Simulation summary

We ran HSE06 on the (110) surface of Hf2AgCu (P4mm) (14.1 Å film) and found that its mean density of states in a window of roughly ±0.2 eV centred on EF is 0.530 states/eV per atom.
We ran PBEsol on Cd substituting for Zn in Mg2HgZnTe4 (P-4m2) (1 in 4) and found that its substitutional energy is -0.1 eV.
When the (010) face of Mo2C (#58) (13.0 Å film) is calculated with HSE06, the mean density of states in a window of roughly ±0.2 eV centred on EF is 0.485 states/eV per atom.
We ran r2SCAN on Ta3NbNi8Cu4 (#42) and found that its enthalpy of formation is -0.2 eV/atom.